When the recoil ejection of HfF from the surface of fluorinated monoclinic HfO2(001), with 7.6 bridging F per nm², then modified (O replaced by 2 F: 0.9 per nm²) (kick along the outward normal to the group HfF as a whole, which has 3 Hf-O and 3 Hf-F bonds to the surface and whose Hf lies 1.70 Å below the highest atom, 1.06 nm² cell at 0 K, one trajectory after a recoil of 16.03 eV, the departing fragment being the kicked atoms with any ligands that hung on them, less any that have broken away) is calculated with r2SCAN molecular dynamics (remark: may be off, as the trajectory didn't conserve energy well), the kinetic energy of the departing fragment along the normal (at 341.86 fs) is 1.74 eV and the kinetic energy of the departing fragment along the normal (at 380.86 fs) is 1.60 eV.